First-principles data

When Ni3Sb (δ, Pmmn) is measured, the formation enthalpy is -75.3 kJ/mol. Calculations on cubic Ni3Sb in Pm-3m with r²SCAN yield a formation energy of -0.09 eV per atom.
Calculations on trigonal PbSn3Ge2Te6 in P3m1 with r2SCAN+rVV10 yield a formation energy of -0.22 eV per atom.
Calculations on Ta2NbWMo2N4 in Amm2 with PBEsol yield a formation energy of -0.86 eV per atom.
Calculations on tetragonal LiBe2InTe4 in I-42m with HSE06 yield a formation energy of -0.58 eV per atom.
With r²SCAN, we obtain for Co2Al4O9 in P-3c1 a formation energy of -2.62 eV per atom.
Calculations on hexagonal TiNbN2 in P6_3/mmc with PBEsol yield a formation energy of -1.60 eV per atom.
As measured, NiP3 (Im-3) has a formation enthalpy of -157.8 kJ/mol (298 K, relative to white phosphorus). Calculations on skutterudite-type NiP3 with r²SCAN yield a formation energy of -0.33 eV per atom.
Calculations on hexagonal Ba2Mg12Ge7 in P-6 with HSE06 yield a formation energy of -0.42 eV per atom.
Calculations on triclinic Co3Mn7O11 in P1 with r2SCAN+U yield a formation energy of -1.75 eV per atom.
Calculations on tetragonal Zr4O5N2 in I4cm with r²SCAN yield a formation energy of -3.13 eV per atom.
Calculations on hexagonal MnSi2CN2 in P6_3mc with r²SCAN yield a formation energy of -0.75 eV per atom.
With r2SCAN0, we obtain for GeSi7As6 in C2/m a formation energy of -0.10 eV per atom.
Calculations on rhombohedral Zn3SnGeTe5 in R3m with r2SCAN+rVV10 yield a formation energy of -0.36 eV per atom.
Calculations on Pb5Bi2Te8 in C2/m with r2SCAN+rVV10 yield a formation energy of -0.36 eV per atom.
With r²SCAN, we obtain for Nb5C4N in C2/m a formation energy of -0.75 eV per atom.
With r2SCAN+rVV10, we obtain for rhombohedral TlYSe2 in R-3m a formation energy of -1.61 eV per atom.
Calculations on Sr2Ni5Ge3 in R-3m with r²SCAN yield a formation energy of -0.44 eV per atom.
Calculations on orthorhombic NaSn3P3 in Pmc2_1 with r²SCAN yield a formation energy of -0.21 eV per atom.
Calculations on monoclinic Ca3ZrTi2Si3O15 in C2/c with PBE0 yield a formation energy of -3.23 eV per atom.
Calculations on rhombohedral Sm3O4F in R-3m with r²SCAN yield a formation energy of -3.87 eV per atom.
With r²SCAN, we obtain for monoclinic Pr2MgNiO6 in P2_1/m a formation energy of -2.72 eV per atom.
Calculations on rhombohedral Ru3OsSi4 in R3 with r²SCAN yield a formation energy of -0.59 eV per atom.
Calculations on Dy2Zn17 in R-3m with r²SCAN yield a formation energy of -0.29 eV per atom.
With r2SCAN+rVV10, we obtain for monoclinic Ca2PdV2O8 in C2/m a formation energy of -2.61 eV per atom.